Computed values

[scalar-relativistic ωB97M-V] Mg–Os pair (neutral atoms, isolated), lowest state found, referenced to the free atoms (remark: not checked against measurements): pair interaction energy at an interatomic distance of 0.6 Å = 728.5 eV, pair interaction energy at an interatomic distance of 0.7 Å = 428.4 eV, pair interaction energy at an interatomic distance of 0.8 Å = 265.7 eV
[scalar-relativistic CCSD(T)] He–Sr pair (neutral atoms, isolated), lowest state found, referenced to the free atoms (remark: not checked against measurements): pair interaction energy at an interatomic distance of 3.5 Å = 0.078 eV, pair interaction energy at an interatomic distance of 3.75 Å = 0.048 eV